Computed values

Q: What does DFT (r2SCAN) give for V_Fe (q = 0) in FeRh3 in Pm-3m, no. 221 (Fe-rich conditions)?
A: The defect formation energy is 2.38 eV.

Q: What does r2SCAN+rVV10 give for BiO4Sc in I4_1md, no. 109?
A: The net moment is 0.00 μB/atom.

Task: estimate the DFT (r2SCAN) result for C3Mg5Nb2O6Ti2 in P-3m1, no. 164.
Answer: bulk modulus 203 GPa

Q: What does DFT (r2SCAN) give for InSr5 in P2_1/c, no. 14?
A: The shear modulus is 8 GPa and the Young's modulus is 21 GPa.

Task: estimate the RPA, on RPBE's structures result for the (001) surface plane of Mg2Ni2Zn in I4/mmm, no. 139 (sites: 2).
Answer: adsorption energy of H in the RPA -0.17 eV, adsorption energy of CO in the RPA -0.40 eV and adsorption energy of H less that of CO in the RPA 0.24 eV

Task: estimate the RPBE result for the (010) surface plane of CuInS2 in Cm, no. 8.
Answer: adsorption energy of H by RPBE 0.10 eV

Q: What does the study of adsorption in HSE06 (starting from r2SCAN's structures) give for the (10-10) surface plane of wurtzite CoO in P6_3mc, no. 186?
A: The adsorption energy of H2O by HSE06 is -1.17 eV, the adsorption energy of NH3 by HSE06 is -1.27 eV and the adsorption energy of H2O less that of NH3 by HSE06 is 0.10 eV.

Q: What does r2SCAN+rVV10 give for LiN4NaSnW in I-4, no. 82?
A: The bulk modulus is 95 GPa.

Task: estimate the DFT (r2SCAN) result for Li3Pd in Fm-3m.
Answer: net moment 0.00 μB/atom

Task: estimate the DFT-PBEsol result for CeNi2Cu3 in P6/mmm.
Answer: net moment 0.00 μB/atom

Q: What does DFT (r2SCAN) give for OPb in Pnma, no. 62?
A: The binding energy of a hydrogen-like donor is 17.6 meV, the orbital radius of a hydrogen-like donor is 22.0 Å and the static permittivity that screens a point charge is 19.1.

Q: What does DD-RSH-CAM give for Na2Dy2Cu4Sc2S9 in C2/m (remark: 4f levels left out)?
A: The calculated excess of the least direct gap over the band gap by DD-RSH-CAM is 0.26 eV.

Task: estimate the hybrid DFT (HSE06) result for InLuO3 in P6_3cm, no. 185.
Answer: calculated band gap 3.34 eV

Q: What does r2SCAN+rVV10 give for a neutral O vacancy in Li2PbTeO6 in R3?
A: The change of the net moment by a vacancy is 0.00 μB.

Task: estimate the hybrid DFT (HSE06) result for YMg2TaO6 in Pc.
Answer: calculated least direct gap 6.00 eV

Task: estimate the DFT (r2SCAN) result for AsO5Ta in Pnma, no. 62.
Answer: volume 13.7 Å³/atom